{"formula": "Ag3CrS4", "sg": "I-42m, no. 121", "xc": "r²SCAN", "lattice parameter along the a axis [Å]": 5.645, "c lattice constant [Å]": 10.94}
{"formula": "Nb2AsP", "sg": "Pc", "case": "neutral F interstitial, 32-atom cell, from the pure elements", "xc": "rev-vdW-DF2", "remark": "doubtful: it includes the strain energy of another functional's geometry", "E_form [eV]": -0.9}
{"formula": "HfTi3Al2C2", "sg": "P3m1", "case": "Mg substituting for Ti (site 3 of 3), 1 in 12", "xc": "r²SCAN+SOC", "density of states within about 0.4 eV of the Fermi energy [states/eV per atom]": 0.409}
{"formula": "Hf2SiZn", "sg": "P21/m, no. 11", "case": "(100) facet, film 9.9 angstroms in thickness", "xc": "r²SCAN", "E_surf [J/m^2]": 2.1}
{"formula": "InNb3", "sg": "Pm-3n, no. 223", "case": "Zn incorporated on the Nb sublattice (Zn(Nb)), site fraction 1/24", "xc": "r²SCAN", "substitutional energy [eV]": 0.0}
{"formula": "F6KNaTi", "sg": "P312, no. 149", "case": "neutral interstitial Cu atom (Cu(i)), 27-atom cell, μi = μi(pure element)", "xc": "LAK", "remark": "doubtful: it includes the strain energy of another functional's geometry", "E_form [eV]": 2.1}
{"formula": "CaMnSb2", "sg": "P4/nmm", "case": "(100) surface, 8.6 Å film", "xc": "HISS", "remark": "not the ground state", "net magnetic moment μ [μB per atom]": 1.1}
{"formula": "C2Sc4SeSn", "sg": "P-6m2, no. 187", "xc": "PBEsol", "remark": "without LO-TO splitting", "highest optical phonon frequency at Γ [cm⁻¹]": 559}
{"formula": "Ge2Pd7Sc", "case": "(100) film, about 8 Å thick, orientation given in the ordered crystal's axes, with platinum in place of the outermost palladium", "xc": "HSE12s", "computed bandgap [eV]": 0.0}
{"formula": "AlTi2", "sg": "P63/mmc, no. 194", "case": "neutral Ti vacancy (V(Ti)) (11-fold site), 36-atom supercell, Al-rich conditions", "xc": "LDA", "remark": "doubtful: it includes the strain energy of another functional's geometry", "E_form [eV]": 1.6}
{"formula": "AcITl", "case": "sheet", "xc": "HISS", "electron affinity (EA) [eV]": 3.4}
{"formula": "CsBr3", "sg": "Pnma", "case": "(010) surface, 9.8 Å film", "xc": "HSE06", "electron affinity (EA) [eV]": 3.5}